* CNTi$_2$ (I4$_1$/amd, #141), vacancy-assisted Mg migration, ordered-alloy cell, substitutional defect at Ti as a complex with a Ti monovacancy: r²SCAN Bader charge of Mg (in the lowest state) 1.71 e, magnetic moment of Mg (in the lowest state) 0 μB, relaxation volume (in the lowest state) -0.5 Å³, shortest Mg-N distance (in the lowest state) 2.15 Å, shortest Mg-C distance (in the lowest state) 2.18 Å
* additional magnesium atom in the amorphous W$_{64}$B$_{20}$N$_{16}$ matrix, starting positions at the largest voids, after relaxation, mean over sites: r²SCAN (remark: a learned potential made the glass) Bader charge of Mg (at rest) 1.63 e, Bader volume of Mg (at rest) 4.6 Å³, magnetic moment of Mg (at rest) 0 μB, distance from Mg to its nearest atom (at rest) 2.03 Å